1. Ti at the Σ9 (111)/(-1-15)[1-10] ATGB of fcc Cu, A = 1.00 nm² per solute: r2SCAN (remark: not checked against measurements) segregation energy to the free surface, referenced to a substitutional solute in bulk Cu, most favourable site on either fracture surface (negative favours segregation) -0.15 eV